Computed values

compound	case	method	remark	result
amorphous phase of In-Ga-Zn-O with 2:1:2 cation stoichiometry	O atom (of a hydroxyl; neighbours Zn at 2.07 Å (which has 4 O), In at 2.13 Å (6 O), In at 2.19 Å (5 O); H at 0.998 Å; 1.0 Å from the defect) at interstitial H (charge +1; as a hydroxyl; nearest metals Zn at 2.4 Å, Zn at 2.4 Å, In at 2.5 Å, In at 2.6 Å and Ga at 2.7 Å)	HSE06 on r2SCAN geometries	such values missed their lab check; a learned potential made the glass	¹⁷O quadrupolar coupling constant C_Q -3.80 MHz; asymmetry parameter of the nuclear quadrupole interaction 0.85
amorphous InZnO_x (In/Zn = 2/1)	O atom (bonded to 2 In and 2 Zn; 3.13 Å from the defect) at an O vacancy holding two H (charge 0; as two H on metals; the missing O was bonded to 4 In; nearest metals In at 1.9 Å, In at 2.1 Å, In at 2.4 Å, In at 2.6 Å and In at 3.4 Å)	r²SCAN	such values missed their lab check; a learned potential made the glass	¹⁷O quadrupolar coupling constant C_Q 2.25 MHz; asymmetry parameter of the nuclear quadrupole interaction 0.70
amorphous phase of In-Ga-Zn-O with 1:4:1 cation stoichiometry	O atom (bonded to 1 In and 2 Ga; 3.84 Å from the defect) at an O vacancy (charge 0; the missing O was bonded to 3 Ga; nearest metals Ga at 1.5 Å, Ga at 1.7 Å, Ga at 2.5 Å, Ga at 3.3 Å and Ga at 3.5 Å)	r²SCAN	such values missed their lab check; a learned potential made the glass	¹⁷O quadrupolar coupling constant C_Q 3.18 MHz; asymmetry parameter of the nuclear quadrupole interaction 0.77
a-Ga₂O₃	O atom (bonded to 3 Ga; 3.16 Å from the defect) at interstitial H (charge +1; as a hydroxyl; nearest metals Ga at 2.3 Å, Ga at 2.4 Å, Ga at 2.7 Å, Ga at 2.7 Å and Ga at 3.0 Å)	HSE06 on r2SCAN geometries	such values missed their lab check; a learned potential made the glass	¹⁷O quadrupolar coupling constant C_Q 6.45 MHz
amorphous In-Ga-Zn oxide (In:Ga:Zn = 5:1:3)	O atom (bonded to 3 In and 1 Zn; 4.00 Å from the defect) at an O vacancy holding one H (charge -1; as H on metal; the missing O was bonded to 4 In; nearest metals In at 1.8 Å, In at 1.9 Å, In at 2.1 Å, In at 2.8 Å and Ga at 3.7 Å)	r²SCAN	such values missed their lab check; a learned potential made the glass; it may ionize in a larger cell; metals trap two of the electrons, and in HSE06 such forms are almost never as stable as charge +1	¹⁷O quadrupolar coupling constant C_Q 2.22 MHz; asymmetry parameter of the nuclear quadrupole interaction 0.63
amorphous InGaO_x (In/Ga = 1/5)	O atom (bonded to 2 Ga; 2.90 Å from the defect) at an O vacancy holding one H (charge -1; as H on metal; the missing O was bonded to 1 In and 2 Ga; nearest metals Ga at 1.4 Å, Ga at 1.6 Å, In at 2.4 Å, Ga at 2.9 Å and Ga at 3.4 Å)	HSE06 on r2SCAN geometries	such values missed their lab check; a learned potential made the glass; metals trap two of the electrons, and in HSE06 such forms are almost never as stable as charge +1	¹⁷O quadrupolar coupling constant C_Q 4.29 MHz
amorphous InZnO_x (In/Zn = 1/1)	O atom (bonded to 3 In and 1 Zn; 3.08 Å from the defect) at interstitial H (charge -1; as a hydroxyl; nearest metals Zn at 2.3 Å, In at 2.5 Å, Zn at 2.5 Å, Zn at 2.7 Å and In at 3.0 Å)	LAK on r2SCAN geometries	such values missed their lab check; a learned potential made the glass; it may ionize in a larger cell; metals trap two of the electrons, and in HSE06 such forms are almost never as stable as charge +1; includes a lasting rearrangement of the glass	¹⁷O quadrupolar coupling constant C_Q 1.22 MHz
amorphous In-Ga oxide (In:Ga = 3:1)	O atom (bonded to 4 In; 3.04 Å from the defect) at an O vacancy with one H 3.6 Å away (charge -1; as H on metal; the missing O was bonded to 3 In and 1 Ga; the metals nearest to the vacant site are Ga at 1.3 Å, In at 1.7 Å, In at 2.6 Å, In at 2.6 Å and In at 3.7 Å)	LAK on r2SCAN geometries	such values missed their lab check; a learned potential made the glass; metals trap two of the electrons, and in HSE06 such forms are almost never as stable as charge +1	¹⁷O quadrupolar coupling constant C_Q 1.80 MHz